germanium (Ge), Sn–C defect pair (Sn_Ge–C_Ge), at the measured lattice, charge 0, C3v symmetry, atom: the defect's C, with 3 Ge and 1 Sn as neighbours by r²SCAN => single-atom (Einstein) wavenumber (stiffest axis, with all other atoms held) 511 cm-1, single-atom (Einstein) wavenumber (middle axis, with all other atoms held) 510 cm-1, single-atom (Einstein) wavenumber (softest axis, with all other atoms held) 507 cm-1